[r²SCAN] Ba3IrN3 [P63/m]: maximum local magnetic moment = 0.20 μB, saturation magnetization = 0.00 T, absolute value of the spin polarization at E_F = 0.00 %, energy gain of the FM state over the most stable alternative spin configuration = -9 meV per magnetic atom
[r²SCAN] Ca₄Gd₄Ti₄Ta₃NbO₂₈ [P2/m]: maximum local magnetic moment = 6.83 μB, saturation magnetization = 0.00 T, energy gain of the FM state over the most stable alternative spin configuration = -1 meV per magnetic atom